Simulation summary

Crystal & Symmetry & System & measured & Functional & Result \\
\hline
SrRu2HfO6 (strontium ruthenium hafnium oxide) & Fm-3m, No. 225 & - & - & SevenNet-0 (machine-learned potential) & isotropic shear modulus μ (Hill approximation) 20.98 GPa; isotropic Young's modulus in the Voigt–Reuss–Hill (VRH) scheme 60.77 GPa; elastic stiffness coefficient c11 259.1 GPa; elastic stiffness coefficient c12 163.7 GPa; elastic stiffness coefficient c44 11.20 GPa \\
YNb & Cm & - & - & DFT-LDA & DOS near EF (about ±0.2 eV) 1.356 states/eV per atom \\
NbO2 (niobium oxide) & C2/m, No. 12 & -3% uniaxial strain along [001] & unstrained NbO2 (I41/a): density = 5.9 g/cm³ (X-ray) & DFT (PBE) & length of lattice vector a 13.28 Å; unit-cell edge length b 3.910 Å; lattice parameter c 6.664 Å; ρ 5.092 g/cm^3; mean nearest-neighbour distance 1.939 Å; minimum distance from O to its nearest neighbors 1.785 Å \\
Sn2C3Si3 & Cm, No. 8 & +0.75% uniaxial strain along [001] & - & SCAN & DOS near EF (about ±0.2 eV) 0.111 states/eV per atom \\